Simulation summary

[r2SCAN molecular dynamics] NH₂- and NH-terminated a-Si₃N₄ (rearranged structure), recoil ejection of NH from the surface, single 10.53 eV recoil event, entire NH fragment knocked perpendicularly away from the surface, initially held by 2 N–Si bonds with its N atom 2.12 Å lower than the highest atom, lateral cell area 1.16 nm², 0 K (remark: a learned potential made the glass): kinetic energy of the NH along the normal (at 4.76 fs) = 8.75 eV, kinetic energy of the NH along the normal (at 10.19 fs) = 5.80 eV, kinetic energy of the NH along the normal (at 16.77 fs) = 3.60 eV, kinetic energy of the NH along the normal (at 24.98 fs) = 2.38 eV, kinetic energy of the NH along the normal (at 33.95 fs) = 1.78 eV, kinetic energy of the NH along the normal (at 44.98 fs) = 1.32 eV